First-principles data

AuAl (P-6m2), Ge substituting for Al, 1 in 12 by optB88-vdW → near-Fermi-level density of states (DOS, window half-width ≈ 0.4 eV) 0.285 states/eV per atom
MoNi₉Ga₂ (No. 123), neutral point defect Mo_Ga, 48-atom cell, from the pure elements by r²SCAN → E_f 1.5 eV
Nb₃ReSe₈ (No. 8) by rev-vdW-DF2 → formation energy per atom -0.8 eV per atom
Nb₂CoAl₃ (No. 194), (101̄0) slab, 8.9 Å film by r²SCAN → surface formation energy 2.1 J/m²
NbTeBr₃ (No. 13), neutral point defect V_Te, 40-atom cell by HISS → calculated maximum gap around the Fermi energy 1.868 eV, calculated ε(lowest unoccupied) − ε(highest occupied) 1.868 eV
CaBi2O4 (Fdd2), (010) surface, 11.9 Å film by HSE06 → electron affinity 1.5 eV
Y₃GeC (No. 63), (1 0 0) slab, 3.7 Å film by GGA-PBEsol (remark: doubtful: the cells may differ in a second way, such as a distortion that only some of them made, so their differences needn't come from the stated change) → work function Φ 2.6 eV
In₆PAs₂Sb₃ (No. 156), point defect S_P, 1 in 4 by MACE-MPA-0 (machine-learned potential) → substitutional energy -0.4 eV
MgPb₂SSe₂ (No. 44), (0 1 0) slab, 5.9 Å film by HSE06 → ionization potential 4.7 eV
FePt₂Ga (No. 139), (1 0 0) slab, 5.8 Å film by MACE-MPA-0 (machine-learned potential) → surface formation energy 1.5 J/m²
Co₂Sn₃ (No. 194), (0001) slab, 18.9 Å film by HISS → calculated VBM–CBM gap 0.0 eV
Re₂WNi₁₂ (No. 87) by GGA-PBEsol → elastic stiffness constant C33 372.9 GPa, elastic stiffness constant C44 174.1 GPa, highest phonon frequency at q = 0 for the cell used in the calculation 301.4 cm⁻¹, excess enthalpy over a mechanical mixture of I4/m ReNi₄ and I4/m WNi₄ -2.421 meV atom⁻¹, Voigt-Reuss-Hill Poisson ratio ν_VRH 0.304, polycrystalline P-wave velocity 5.903 km s⁻¹
WMo₁₄Al (No. 123), neutral point defect V_Mo (site 3 of 5), 32-atom cell, from the pure elements by r2SCAN+SOC → E_f 3.7 eV
OsSbTe (No. 14), (1 1 0) slab, 8.9 Å film by GGA-PBEsol → calculated VBM–CBM gap 0.0 eV
monoclinic double perovskite Sr₂InNbO₆, (0 1 0) slab, 8.6 Å film by GGA-PBEsol → electron affinity 3.4 eV
BaNiCu₂ (No. 166), (112̄0) slab, 6.2 Å film by GGA-PBEsol → work function Φ 3.3 eV